Computed values

Fe on Ga's site next to Zn on Ga's site in wurtzite GaN (P63mc) (charge -1, spin 5/2, about Cs symmetry, nucleus: Fe with 4 N at 1.92 to 1.98 Å, part of the defect and with the most spin) was studied in HSE06 (remark: transition-metal guests' couplings missed their lab check; the orbital term is left out, and may be large), where its ⁵⁷Fe isotropic HFC constant equals -15.2 MHz and its axial component T of the ⁵⁷Fe hyperfine tensor (A∥ = a_iso + 2T) equals -0.12 MHz.